{"compound": "orthorhombic Pb2ZrSnO6", "space_group": "No. 25", "system": "+2% biaxial strain in (001), no Poisson relaxation", "method": "GW (G0W0 from r²SCAN)", "calculated E_gap [eV]": 3.4}